* hexagonal-diamond germanium, uniaxially strained by -1.5% along [1-100]: HSE06 computed band gap 0.3 eV
* Ni2PtAg3Bi6 (R-3), (0001) plane strained biaxially by +1%, remaining dimensions unchanged: HSE06 computed band gap 0.0 eV